First-principles data

LaYGa4 (space group I-4m2)
functional: r²SCAN
computed band gap: 0.00 eV

Ba3PbTa2O9 (space group P-3m1)
functional: HSE
computed band gap: 3.78 eV

ZrNi2Ga2 (space group P4/nmm)
functional: r²SCAN
computed band gap: 0.00 eV

Ca5Rh2Au2 (space group Cmce)
functional: r²SCAN
computed band gap: 0.00 eV

La2HfCo9 (space group R-3m)
functional: r²SCAN
computed band gap: 0.00 eV

Ca2Rh4AlSi3 (space group P-4m2)
functional: r²SCAN
computed band gap: 0.00 eV

CrB3 (space group R-3m)
functional: r²SCAN
computed band gap: 0.70 eV

Co2Ni3As2 (space group Ibam)
functional: HSE
computed band gap: 0.00 eV

FeSc2SnO6 (space group P1)
functional: HSE
computed band gap: 2.67 eV

LuCu3S3 (space group R-3)
functional: HSE
computed band gap: 2.49 eV
experimental value: LuCu3S3 (trigonal, P-3): band gap = 1.5 eV (thermal gap from conductivity)

Na2GaCrO4 (space group P2/m)
functional: HSE
computed band gap: 4.89 eV

PdSe6Cl2 (space group P2_1/c)
functional: r2SCAN+rVV10
computed band gap: 1.22 eV

Nd(SeO3)Cl (space group Pnma)
functional: r²SCAN
remark: 4f levels left out
computed band gap: 4.74 eV

americium monosulfide (AmS) (space group Fm-3m)
functional: HSE
computed band gap: 0.00 eV

Ca3PBr3 (space group P2_1/m)
functional: HSE
computed band gap: 2.59 eV

zinc gallate (ZnGa2O4) (space group Imma)
functional: HSE
computed band gap: 3.37 eV